Within r2SCAN with HSE06's shift, amorphous Si90B5Mg5 oxynitride with 74% N (remark: a learned potential made the glass) is found to have a theoretical Tauc gap of 4.55 eV and a refractive index at 633 nm of 1.926.
Within hybrid DFT (HSE06), amorphous silicon tantalum oxynitride (Ta/(Si+Ta) = 0.36, N/(N+O) = 0.34) (remark: a learned potential made the glass) is found to have a theoretical gap with tail states of 3.23 eV.
Within r2SCAN+rVV10, amorphous In64Ge23Sn13 oxide (remark: a learned potential made the glass) is found to have a density of 6.278 g/cm³, a Young's modulus of 104 GPa, a mean coordination of the cations of 5.42, a mean bond length of 2.077 Å and a formation energy of -1.78 eV/atom.
amorphous Si₉₃N₇ (ρ = 2.264 g/cm³) was studied in DFT (r2SCAN) (remark: a learned potential made the glass), where its static dielectric constant equals 15.4.